Ta2N3F (space group C2/m)
functional: the RPA on the rivals' mixture (on r²SCAN's orbitals)
ΔE_RPA relative to the competing phase mixture: 43 meV/atom